Calculated properties

crystal; space group; system; theory; band gap used in the calculation (HSE06 with spin-orbit coupling) [eV]
Ca5Bi6O8Cl12; No. 71; -; r2SCAN's bands fitted to HSE06's (with spin-orbit coupling); 3.80
silver scandium selenide (AgScSe2); No. 156; temperature: 300, bands: hse06, carriers: electrons, doping: 19; r2SCAN's bands fitted to HSE06's (with spin-orbit coupling); 1.92
indium tungsten oxide (In6WO12); No. 148; -; r2SCAN's bands fitted to HSE06's (with spin-orbit coupling); 3.69
delafossite CuGaO2; R-3m; -; r2SCAN's bands fitted to HSE06's (with spin-orbit coupling); 2.41
copper titanium selenide (Cu2TiSe3); No. 12; -; r2SCAN's bands fitted to HSE06's (with spin-orbit coupling); 0.76
Ga2SiSe; No. 122; -; r2SCAN's bands fitted to HSE06's (with spin-orbit coupling); 1.69
cadmium zinc selenide (CdZn4Se5); No. 82; temperature: 900, bands: hse06, carriers: electrons, doping: 19; r2SCAN's bands fitted to HSE06's (with spin-orbit coupling); 2.04
Cu2BeSiTe4; No. 121; -; r2SCAN's bands fitted to HSE06's (with spin-orbit coupling); 0.62
BiInTe; Pnma; -; r2SCAN's bands fitted to HSE06's (with spin-orbit coupling); 0.37
calcium gallium nitride (CaGa2N2); No. 166; -; r2SCAN's bands fitted to HSE06's (with spin-orbit coupling); 2.35
Cd4Te3Se; P-43m; -; r2SCAN's bands fitted to HSE06's (with spin-orbit coupling); 1.17
zirconium tin oxide (ZrSnO3); No. 148; -; r2SCAN's bands fitted to HSE06's (with spin-orbit coupling); 2.80
rhombohedral Al4C3; R-3m; -; r2SCAN's bands fitted to HSE06's (with spin-orbit coupling); 2.15
rock-salt MgS; -; -; r2SCAN's bands fitted to HSE06's (with spin-orbit coupling); 3.78
Sr3TaSb3O; Pnma; -; r2SCAN's bands fitted to HSE06's (with spin-orbit coupling); 1.29
Mg3ZnS4; Pmn21; temperature: 900, bands: hse06, carriers: electrons, doping: 19; r2SCAN's bands fitted to HSE06's (with spin-orbit coupling); 4.27
lithium vanadium oxide (LiVO3); No. 148; -; r2SCAN's bands fitted to HSE06's (with spin-orbit coupling); 4.08
zinc beryllium sulfide (ZnBe2S3); No. 43; -; r2SCAN's bands fitted to HSE06's (with spin-orbit coupling); 4.05
Re2SeS3; No. 2; -; r2SCAN's bands fitted to HSE06's (with spin-orbit coupling); 1.48
Cu2ZnSiTeSe3; No. 1; temperature: 600, bands: hse06, carriers: electrons, doping: 19; r2SCAN's bands fitted to HSE06's (with spin-orbit coupling); 1.68
copper beryllium gallium telluride (CuBe2GaTe4); No. 121; -; r2SCAN's bands fitted to HSE06's (with spin-orbit coupling); 1.29
niobium telluride (Nb2Te9); No. 2; -; r2SCAN's bands fitted to HSE06's (with spin-orbit coupling); 0.91
Ag2GaBTe4; I-4; -; r2SCAN's bands fitted to HSE06's (with spin-orbit coupling); 1.43
Mg2SeS; No. 115; -; r2SCAN's bands fitted to HSE06's (with spin-orbit coupling); 3.75